Calculated properties

* Ca1 Co2 S4 in Fd-3m: GGA-PBEsol ΔEf -0.77 eV per atom
* Ge3 Nb1 Si3 Ta2 (001) in C2, 20.0 Å thick film: GGA-PBE vacuum work function 4.26 eV
* Mg2 N4 Si1 Sn1 in I-4, neutral tin antisite on the silicon site, 40-atom cell, chemical potentials of the pure elements: GGA-PBEsol (remark: doubtful: it includes the strain energy of another functional's geometry) E_f 3.42 eV
* O6 Si2 Sn1 in C2: DFT-LDA average volume per atom 13.4 Å3/atom
* As1 Na1 in P212121: SevenNet-0 (machine-learned potential) average volume per atom 25.2 Å3/atom
* WMoS3Se in Cm, sheet, 1 layer: rev-vdW-DF2 (remark: doubtful) electron effective mass 0.46 m_0
* S3 Te1 in Im-3m, substitutional phosphorus impurity at the tellurium site, site fraction 1/8: DFT-LDA DOS within ~0.4 eV of EF 0.524 states/eV per atom
* S1 Se3 Ta3 in Cm: MACE-MPA-0 (machine-learned potential) average volume per atom 19.1 Å3/atom